DFT results

freestanding (101)-oriented tetragonal HfO2 (P42/nmc) thin film with a thickness of 6 cation layers, indexed on a 3.6 × 3.6 × 5.2 Å cell, bare, doped with 1 Al for Hf and 1 F for O per 45 Å² cell, dopants in the outermost cation layer; r²SCAN+rVV10 (remark: not checked against measurements; the doped film is only metastable); shortest distance from Al to F: 3.28 Å; mean change in the bond vectors far from the dopants: 0.01 Å